## Rb2MnH5 [P4/mmm]
r2SCAN meta-GGA results
n-type DOS effective mass: 2.2 m_e
N_c at room temperature: 8.1e+19 cm^-3
gap to the next-higher conduction band in the same spin channel: 0.74 eV
m_h*: 1.0 m_e
hole DOS effective mass: 2.8 m_e
effective valence band density of states (300 K): 1.2e+20 cm^-3

## SbZr₃ [I4̄, No. 82]
r2SCAN meta-GGA results
Zr 4d electron count per atom (filled states): 3.1
normalized first moment of the occupied Zr 4d projected density of states about E_F: -1.44 eV
Sb 5s electron count per atom (filled states): 1.4
normalized first moment of the occupied Sb 5s projected density of states about E_F: -10.29 eV
Sb 5p electron count per atom (filled states): 3.6
normalized first moment of the occupied Sb 5p projected density of states about E_F: -3.72 eV

## LiO₈Ta₃ [C2/c, No. 15]
HSE06 hybrid DFT results
calculated direct band gap: 5.08 eV
bandgap calculated with spin–orbit coupling (SOC): 4.96 eV
calculated E_g^dir (with SOC): 5.06 eV

## ScMgRh [Pnma]
r2SCAN meta-GGA results
R at λ = 450 nm: 52 %
R at λ = 550 nm: 57 %
R at λ = 633 nm: 59 %
R at λ = 650 nm: 59 %